{"compound": "W3MoSe2S6", "space_group": "P-6m2", "method": "r2SCAN+rVV10", "computed band gap [eV]": 0.75}